Calculated properties

With PET-OMat-S (machine-learned potential), we obtain for the Mo-Co compound MoCo₂ in Immm, orthorhombic ((001) in-plane biaxial strain of +3%, no out-of-plane cell relaxation) a wavenumber of the lowest-lying optical phonon at the Brillouin zone centre (negative if imaginary) of 112.4 cm⁻¹.
With HSEsol, we obtain for omega-titanium a wavenumber of the lowest-lying optical phonon at the Brillouin zone centre (negative if imaginary) of 132.6 cm⁻¹.
With MACE-MPA-0 (machine-learned potential), we obtain for the W-Pd-Ag compound WPd₂Ag in P4/mmm, tetragonal a wavenumber of the lowest-lying optical phonon at the Brillouin zone centre (negative if imaginary) of 78.47 cm⁻¹.
Calculations on BaCaCu4Si4 in Cmmm (on the lattice of BaCaAu4Si4) with r2SCAN meta-GGA yield a wavenumber of the lowest-lying optical phonon at the Brillouin zone centre (negative if imaginary) of 25.57 cm⁻¹.
Calculations on Al₆GaAs₅P₂ in R3m, rhombohedral with DFT (PBEsol) yield a wavenumber of the lowest-lying optical phonon at the Brillouin zone centre (negative if imaginary) of 38.88 cm⁻¹, an average high-frequency dielectric constant of 9.591, a direction-averaged lattice contribution to the thermal conductivity at 300 K of 33.33 W/m-K, an in-plane (⊥ c) lattice thermal conductivity at 300 K of 38.15 W/m-K, a lattice thermal conductivity in the c direction at 300 K of 23.70 W/m-K and a Tr(κL)/3 at 300 K with zero isotopic mass variance of 33.51 W/m-K.
With rigid-ion Morse (force field), we obtain for Mg3Zn2O5 in C2/m (-0.75% biaxial strain in the (010) plane) a wavenumber of the lowest-lying optical phonon at the Brillouin zone centre (negative if imaginary) of 149.9 cm⁻¹.
Calculations on SeOF2 in P21/m (at 4 GPa) with rVV10 yield a wavenumber of the lowest-lying optical phonon at the Brillouin zone centre (negative if imaginary) of 90.04 cm⁻¹.
With DFT (PBEsol), we obtain for the Ba-Ag-Al compound BaAg₂Al in R3̄m, rhombohedral a wavenumber of the lowest-lying optical phonon at the Brillouin zone centre (negative if imaginary) of 58.19 cm⁻¹, a ρab (phonon-limited, 300 K) of 14.38 μΩ·cm, a 300 K lattice-scattering resistivity along c of 93.14 μΩ·cm, an electron-phonon coupling parameter of 0.446 and an electron mean free path λ (300 K) of 7.516 nm.
With r2SCAN meta-GGA, we obtain for Ca₆ZrSe₈ (calcium zirconium selenide) in Fm3̄m, cubic a wavenumber of the lowest-lying optical phonon at the Brillouin zone centre (negative if imaginary) of 78.54 cm⁻¹, an average high-frequency dielectric constant of 5.350, a directionally averaged long-wavelength refractive index of 2.313 and a signed birefringence (nε − nω) of 0.000.
Calculations on ZnY₂O₄ (zinc yttrium oxide) in Fd3̄m, cubic with r2SCAN meta-GGA yield a wavenumber of the lowest-lying optical phonon at the Brillouin zone centre (negative if imaginary) of 45.94 cm⁻¹, an average high-frequency dielectric constant of 3.881, a directionally averaged long-wavelength refractive index of 1.970 and a signed birefringence (nε − nω) of 0.000.
With r2SCAN meta-GGA, we obtain for KHClI in Pm (at 4 GPa) a wavenumber of the lowest-lying optical phonon at the Brillouin zone centre (negative if imaginary) of 52.92 cm⁻¹, an average high-frequency dielectric constant of 3.264 and a directionally averaged long-wavelength refractive index of 1.807.
Calculations on the Ti-Ir-Al compound TiIr₂Al in Fm3̄m, cubic (fixed TiCo₂Al cell) with rVV10 yield a wavenumber of the lowest-lying optical phonon at the Brillouin zone centre (negative if imaginary) of 145.3 cm⁻¹.
With HSE06 hybrid DFT, we obtain for lutetium (Lu) in P6₃/mmc, hexagonal ((112̄0) plane strained biaxially by +1%) a wavenumber of the lowest-lying optical phonon at the Brillouin zone centre (negative if imaginary) of 62.59 cm⁻¹.
With DFT (PBEsol), we obtain for AlNaSbH in P6₃mc, hexagonal a wavenumber of the lowest-lying optical phonon at the Brillouin zone centre (negative if imaginary) of 42.47 cm⁻¹, an average high-frequency dielectric constant of 7.941, a directionally averaged long-wavelength refractive index of 2.818 and a signed birefringence (nε − nω) of -0.703.
Calculations on Cs₄SSe in R3̄m, rhombohedral with PET-OMAD-S (machine-learned potential) yield a wavenumber of the lowest-lying optical phonon at the Brillouin zone centre (negative if imaginary) of 26.57 cm⁻¹.
Calculations on AlGa₂BSb₄ in P3m1, trigonal ((0001) plane strained biaxially by -2%) with DFT (PBEsol) yield a wavenumber of the lowest-lying optical phonon at the Brillouin zone centre (negative if imaginary) of 33.66 cm⁻¹.
With r2SCAN meta-GGA, we obtain for the Mg-Hf-Ag compound MgHfAg₄ in Cmmm, orthorhombic (under 6 GPa pressure) a wavenumber of the lowest-lying optical phonon at the Brillouin zone centre (negative if imaginary) of 30.21 cm⁻¹.
Calculations on ScSbSeTe₂ in C2/m, monoclinic with PET-MAD-S 1.6+D3(BJ) (machine-learned potential) yield a wavenumber of the lowest-lying optical phonon at the Brillouin zone centre (negative if imaginary) of 38.61 cm⁻¹.
With r2SCAN meta-GGA, we obtain for the Zr-Mo-Pt compound ZrMoPt₄ in Pmmm, orthorhombic a wavenumber of the lowest-lying optical phonon at the Brillouin zone centre (negative if imaginary) of 71.06 cm⁻¹.
Calculations on Nb2Co in I4/mcm (+1.5% biaxial strain in the (110) plane) with PET-OMAD-S (machine-learned potential) yield a wavenumber of the lowest-lying optical phonon at the Brillouin zone centre (negative if imaginary) of 93.97 cm⁻¹.
With DFT (PBEsol), we obtain for the Be-Nb-Os-Ga compound BeNbOsGa in F4̄3m, cubic a wavenumber of the lowest-lying optical phonon at the Brillouin zone centre (negative if imaginary) of 165.8 cm⁻¹.
Calculations on InBPSb in Pmm2 with DFT (PBEsol) yield a wavenumber of the lowest-lying optical phonon at the Brillouin zone centre (negative if imaginary) of 19.09 cm⁻¹.
Calculations on CuGaGe2O6 in R3 with DFT (PBEsol) yield a wavenumber of the lowest-lying optical phonon at the Brillouin zone centre (negative if imaginary) of 96.00 cm⁻¹.
With r2SCAN meta-GGA, we obtain for Ba3Sn2O7 in Cmmm a wavenumber of the lowest-lying optical phonon at the Brillouin zone centre (negative if imaginary) of 28.01 cm⁻¹, an average high-frequency dielectric constant of 4.087 and a directionally averaged long-wavelength refractive index of 2.022.
Calculations on In₄PSb₃ in R3m, rhombohedral ((0001) in-plane biaxial strain of -4.5%, no out-of-plane cell relaxation) with DFT (PBEsol) yield a wavenumber of the lowest-lying optical phonon at the Brillouin zone centre (negative if imaginary) of 20.31 cm⁻¹.
Calculations on RbCuS in P63/mmc with PET-OMat-S (machine-learned potential) yield a wavenumber of the lowest-lying optical phonon at the Brillouin zone centre (negative if imaginary) of 57.10 cm⁻¹.
Calculations on RbAuH2I4 in I222 (on the lattice of RbAgH2I4) with HSE06 hybrid DFT yield a wavenumber of the lowest-lying optical phonon at the Brillouin zone centre (negative if imaginary) of -106.2 cm⁻¹.
Calculations on AlGa₂N₂As in Cm, monoclinic with DFT (PBEsol) yield a wavenumber of the lowest-lying optical phonon at the Brillouin zone centre (negative if imaginary) of 96.85 cm⁻¹.
Calculations on ZnCa₂AsSb in Cmc2₁, orthorhombic with r2SCAN meta-GGA yield a wavenumber of the lowest-lying optical phonon at the Brillouin zone centre (negative if imaginary) of 60.71 cm⁻¹.
With HSE06 hybrid DFT, we obtain for Sr₂CAs₂ClBr in Cm, monoclinic ([010] axis strained uniaxially by -0.5%) a wavenumber of the lowest-lying optical phonon at the Brillouin zone centre (negative if imaginary) of 35.05 cm⁻¹.
Calculations on CuMn2InTe4 in I-42m with B3LYP yield a wavenumber of the lowest-lying optical phonon at the Brillouin zone centre (negative if imaginary) of 54.77 cm⁻¹.
With r2SCAN meta-GGA, we obtain for sodium selenide (Na₂Se) in Fdd2, orthorhombic a wavenumber of the lowest-lying optical phonon at the Brillouin zone centre (negative if imaginary) of 22.38 cm⁻¹, an average high-frequency dielectric constant of 3.826 and a directionally averaged long-wavelength refractive index of 1.956.